Computed values

* TaI* + H* → Ta* + HI* on TaSi2 (10-12), Si-terminated surface: harmonic transition-state theory on optB88-vdW//rev-vdW-DF2 (remark: the same calculation in rev-vdW-DF2 missed its lab check on barriers) log10 k_fwd (s⁻¹ per site, unit coverages) at 200 °C -15.1, log10 k_fwd (s⁻¹ per site, unit coverages) at 300 °C -10.1, log10 k_fwd (s⁻¹ per site, unit coverages) at 400 °C -6.6, log10 of the site-normalized backward rate constant in s⁻¹ at unit coverages, 300 °C 11.9
* ionizing collision of an electron with a free WClBr3 molecule producing WBr3 + Cl⁺ + 2e: B2GP-PLYP-D3(BJ)//ωB97X-D3(BJ) (remark: not checked against measurements) thermochemical reaction threshold ΔE(0 K) 16.89 eV
* reconstructed fluorinated monoclinic HfO2(-111) surface bearing F, after replacement of 2.3 O atoms per nm² with 2 F each, 1.31 nm² supercell: r2SCAN+rVV10 (remark: a rebuilt layer, which a real surface needn't reach; from a provisional projection) mean ICOHP prior to modification of the retained back-bonds to F and O neighbours, for surface Hf later bound to 1 newly introduced F -3.92 eV, average ICOHP per intact back bond to F or O on the modified surface, for surface Hf coordinated by 1 added F -3.80 eV
* amorphous InGaZnO_x (In/Ga/Zn molar ratio 1/1/2), Ga atom (bonded to 4 O; 3.56 Å from the defect) at an O vacancy holding two H (charge +2; as one H on metal and a hydroxyl; the missing O was bonded to 1 In, 1 Ga and 2 Zn; nearest metals In at 2.0 Å, Zn at 2.2 Å, Zn at 2.4 Å, Ga at 2.6 Å and Zn at 3.5 Å): r2SCAN meta-GGA (remark: such values missed their lab check; a learned potential made the glass; includes a lasting rearrangement of the glass) gallium-71 quadrupolar coupling C_Q 25.9 MHz, asymmetry ηQ of the quadrupole coupling tensor 0.32
* β polymorph of Ga2O3 (C2/m) with 9.5×10²⁰ antimony atoms per cm³ in place of 2.5% of its gallium atoms, periodically repeated neutral dopants, site with 6 O neighbors and point symmetry m, r2SCAN lattice constants of the pristine host, no SOC: r2SCAN meta-GGA (remark: not checked against measurements) valence-band shift ΔEv relative to the undoped crystal, aligned at the host cores -0.017 eV, spectral weight retained by the valence band edge 97 %, percentage contribution of antimony to the valence band maximum (VBM) 0.1 %
* the gas-phase ion-pair formation e⁻ + HfCp2F → HfCpF⁺ + Cp⁻ + e⁻: ωB97M-V//ωB97X-D3(BJ) (remark: not checked against measurements) thermochemical reaction threshold ΔE(0 K) 9.21 eV
* CH2CCHCCH adsorbed on Al-terminated RuAl(100): detailed balance with unit sticking on RPBE//rev-vdW-DF2 (remark: the same calculation in rev-vdW-DF2 missed its lab check on binding energies) log10 of the rate constant for desorption in s⁻¹ at 200 °C 1.5, log10 of the rate constant for desorption in s⁻¹ at 300 °C 4.7, log10 of the rate constant for desorption in s⁻¹ at 400 °C 7.0
* α-Si3N4 (space group P31c), Na on Si's site, on the 6c site with 4 N neighbours at a mean 1.74 Å: r2SCAN meta-GGA (remark: this charge state isn't settled) Na–N nearest-neighbour bond length for charge -2 2.24 angstrom, distance of the Na atom from the lattice site, charge -2 1.89 angstrom, Na–N nearest-neighbour bond length for charge -3 2.05 angstrom, distance of the Na atom from the lattice site, charge -3 0.13 angstrom